DFT results

Ti-site Zr in calcite-type titanium(III) borate (1 out of 8) was studied in r2SCAN meta-GGA, where its total magnetic moment per cell equals 8 μB and its highest spin magnetic moment among all atomic sites equals 1.056 μB.

Within SCAN, a neutral La-on-Ba antisite defect in Ba2LaTaO6 (space group R-3) (calculated in a cell of 30 atoms) (remark: doubtful) is found to have a total magnetic moment per cell of 0.304 μB and a highest spin magnetic moment among all atomic sites of 0.078 μB.

Within r2SCAN meta-GGA, a neutral Ni interstitial in Rb2NiBr4Cl2 (space group I4/mmm) (36-atom cell) (remark: doubtful: the moment doesn't fit the electron count, so bands are partly filled on this k-mesh) is found to have a total magnetic moment per cell of 3.799 μB and a highest spin magnetic moment among all atomic sites of 1.065 μB.

Sb-site Ge in SrMn2Sb2 (space group P-3m1) (1 out of 12) was studied in TM (remark: doubtful), where its total magnetic moment per cell equals 0.111 μB and its highest spin magnetic moment among all atomic sites equals 4.032 μB.

Within DFT-LDA, Pb-site Ir (site 1 of 2) in lead tetroxide (Pb3O4) (space group Pbam) (1 out of 12) is found to have a total magnetic moment per cell of 1 μB and a highest spin magnetic moment among all atomic sites of 0.537 μB.

Within r2SCAN+rVV10, Si-site P in silicon(II) chloride (SiCl2) (space group Pnma) (1 out of 8) (remark: doubtful) is found to have a total magnetic moment per cell of 0.082 μB and a highest spin magnetic moment among all atomic sites of 0.021 μB.

Within DFT-LDA, Te-site Bi in WMoS3Te (space group R3m) (1 out of 4) (remark: doubtful: the moment doesn't fit the electron count, so bands are partly filled on this k-mesh) is found to have a total magnetic moment per cell of 0.580 μB and a highest spin magnetic moment among all atomic sites of 0.082 μB.

Within vdW-DF-cx, Ba-site Na in Ba2CaS3 (space group P-3m1) (1 out of 8) (remark: doubtful: the moment doesn't fit the electron count, so bands are partly filled on this k-mesh) is found to have a total magnetic moment per cell of 0.532 μB and a highest spin magnetic moment among all atomic sites of 0.059 μB.

A neutral vacant Br site in Li2HfBr6 (space group P-31m) (calculated in a cell of 27 atoms) was studied in optB88-vdW, where its total magnetic moment per cell equals 1 μB and its highest spin magnetic moment among all atomic sites equals 0.304 μB.

Mg-site Nb (site 2 of 2) in dimagnesium silicate (Mg2SiO4) (space group P-3m1) (1 out of 12) was studied in PBEsol+SOC, where its total magnetic moment per cell equals 2.999 μB, its highest spin magnetic moment among all atomic sites equals 2.023 μB and its maximum absolute site-resolved orbital moment m_orb equals 0.036 μB.

Within GGA-PBEsol, F-site O (5-fold site) in FrRbMnF5 (space group Pmmm) (1 out of 20) (remark: doubtful: the cell isn't fully relaxed) is found to have a total magnetic moment per cell of 1 μB and a highest spin magnetic moment among all atomic sites of 3.285 μB.

Within DFT-LDA, Cl-site Se in Na3CrCl6 (space group P-31c) (1 out of 24) (remark: doubtful) is found to have a total magnetic moment per cell of 11 μB and a highest spin magnetic moment among all atomic sites of 3.137 μB.

Ac-site Sr in AcScO3 (space group Imma) (1 out of 8) was studied in OFR2 (remark: doubtful: the moment doesn't fit the electron count, so bands are partly filled on this k-mesh), where its total magnetic moment per cell equals 0.780 μB and its highest spin magnetic moment among all atomic sites equals 0.050 μB.

A neutral Ta-on-Na antisite defect (4-fold site) in sodium tantalum oxide (NaTaO3) (space group Cmcm) (calculated in a cell of 40 atoms) was studied in PBEsol+SOC (remark: doubtful: the moment doesn't fit the electron count, so bands are partly filled on this k-mesh), where its total magnetic moment per cell equals 1.742 μB, its highest spin magnetic moment among all atomic sites equals 1.096 μB and its maximum absolute site-resolved orbital moment m_orb equals 0.289 μB.

F-site S (next to 1 Al) in Na2MgAlF7 (space group Imma) (1 out of 28) was studied in r2SCAN meta-GGA, where its total magnetic moment per cell equals 1 μB and its highest spin magnetic moment among all atomic sites equals 0.629 μB.

Within GGA-PBEsol, a neutral vacant Ga site (site 5 of 8) in Ga8P7As (space group P1) (calculated in a cell of 32 atoms) (remark: doubtful) is found to have a total magnetic moment per cell of 0.081 μB and a highest spin magnetic moment among all atomic sites of 0.020 μB.